Computed values

zinc-blende cadmium telluride, vacancy–H complex (V_Te–H_i), charge +1, atom: Te with 4 Cd at 2.76 to 2.87 Å, 4.7 Å from the defect
functional: r²SCAN
ground-state Bader charge of Te: -0.58 e
defect-induced change in the Bader charge on tellurium: 0.02 e